DFT results

According to r2SCAN meta-GGA, LaRh3CuP (space group P-6m2) has a net magnetization of 0.00 μ_B/atom. According to r2SCAN+D4, SbAsTe (space group Pc) has a net magnetization of 0.00 μ_B/atom. At the GGA-PBE level, tetragonal FeLaO4 (space group I4_1/amd) shows a net magnetization of 0.00 μ_B/atom. According to r2SCAN+rVV10, Cs2NaUCl6 (space group Fm-3m) (remark: the magnetic order is undecided) has a net magnetization of 0.30 μ_B/atom.